First-principles data

DFT-HSE06 gives Sn substituting for Al in Ti5Al2C3 (space group R-3m) (1 in 8) a density of states within about 0.4 eV of the Fermi energy of 0.242 states/eV per atom.

SevenNet-l3i5 (machine-learned potential) predicts that TiAl8 (space group I4/mmm) has a C44 of 22.14 GPa, a Poisson's ratio from the Hill-averaged bulk and shear moduli of 0.404, a polycrystalline longitudinal elastic wave velocity vl of 6.244 km/s, a transverse acoustic velocity vT in polycrystalline form of 2.502 km/s and a Debye temperature (elastic) of 334.3 K.

Experimentally, bulk CaC12 (simple cubic) has a band gap of 0 eV (a metal, no gap). r2SCAN+D3(BJ) predicts that a nanosheet of CaC12 (space group P6/mmm) (1 ML) has a calculated electronic band gap of 0.00 eV.

r2SCAN+SOC gives a (11-20) slab of Mo2AlC (space group R3m) (7.5 Å thick) a density of states within about 0.2 eV of the Fermi energy of 0.670 states/eV per atom.